DFT results

crystal	case	theory	remark	distance from the Bi atom to its nearest neighbour, As (charge +1) [Å]	displacement of the Bi atom from the lattice site (charge +1) [Å]	distance from the Bi atom to its nearest neighbour, As (charge -1) [Å]	displacement of the Bi atom from the lattice site (charge -1) [Å]
α-arsenic telluride	bismuth-on-tellurium substitution ($\mathrm{Bi_{Te}}$), on the 4i site with 3 As neighbours at a mean 2.80 Å	r²SCAN+rVV10	this charge state isn't settled	2.82	0.90	2.82	0.39